Computed values

YPdSn (space group P31m), neutral point defect Pd_Y, pure-element reservoirs, 27-atom supercell by PBEsol -> formation energy E_f 2.56 eV
Ni3Zn4 (space group P63/m), neutral point defect C_i, 28-atom supercell, Ni-rich conditions by PBEsol -> formation energy E_f 2.07 eV